Computed values

PBEsol run on ScNbO4 in P21/c finished: formation energy = -3.12 eV per atom
LDA run on Al₃As₂N in Cmc2₁, #36 finished: formation energy = -0.75 eV per atom
SevenNet-l3i5 (machine-learned potential) run on NaBSiS₄ in I-4, #82 finished: formation energy = -0.68 eV per atom
MACE-MPA-0 (machine-learned potential) run on AgSrSb in P-6m2, #187 finished: formation energy = -0.72 eV per atom
r²SCAN run on alpha-quartz SiO2 in P3121 (remark: doubtful: it includes the strain energy of another functional's geometry) finished: formation energy = -2.94 eV per atom; vs measured: formation enthalpy = -910.7 kJ/mol, or -3.146 eV/atom (alpha quartz, single crystal, 298.15 K)
RPA@r2SCAN run on AgPdSc₂ in P4/mmm, #123 finished: formation energy = -0.58 eV per atom
r²SCAN run on InAlGaAs2Sb in Cm finished: formation energy = -0.34 eV per atom
r2SCAN+SOC run on Rh₂KP₂ in I4/mmm, #139 finished: formation energy = -0.85 eV per atom
MS0 run on NiZrSi₄ in R-3m, #166 finished: formation energy = -0.25 eV per atom
PET-MAD-S 1.6 (machine-learned potential) run on Ga₃Cs₃Sb₂AsH₃ in R3, #146 finished: formation energy = -0.45 eV per atom
PBEsol run on Pb₂AcKSe₄ in I4/mmm, #139 finished: formation energy = -1.13 eV per atom
PET-MAD-S 1.6+D3(BJ) (machine-learned potential) run on InCd₂LiSe₄ in I-42m, #121 finished: formation energy = -0.90 eV per atom